[hybrid DFT (HSE06)] BaSr₂Ga₃ (P1̄, No. 2) (remark: doubtful: it includes the strain energy of another functional's geometry): energy of mixing from BaGa and SrGa in the R-3m structure = -0.716 meV/atom